Computed values

According to DFT-r2SCAN, K4LiO12Pu3 [Im-3m] has a total spin magnetic moment with spin-orbit coupling of 2.80 μB per formula unit.

At the DFT-HSE06 level, ScH2I3 [P63/mmc] shows a calculated smallest direct band-gap energy E_g,dir of 2.01 eV, a bandgap calculated with spin–orbit coupling (SOC) of 1.99 eV and a calculated lowest direct bandgap including spin-orbit interaction of 1.99 eV.